With PBEsol with a finer k-mesh on r²SCAN+rVV10 geometries, we obtain for the TiN/o-Hf0.5Zr0.5O2/TiN stack in short circuit ((001)-oriented Pca2_1 film, Ti-terminated (111) electrodes) (8 cation planes thick, ordered alloy, rock-salt TiN strained to fit the film, abrupt single-domain model, polarization counted from cubic fluorite, with 1/2 O removed and 1/2 F added for each outermost cation at its top interface, polarized toward the top interface) (remark: the same calculation in HSE06 missed its lab check) an electron barrier (interface that the polarization points away from) of 0.75 eV, an electron barrier (interface that the polarization points toward) of 0.67 eV, a hole barrier (interface that the polarization points away from) of 3.30 eV and a hole barrier (interface that the polarization points toward) of 3.38 eV.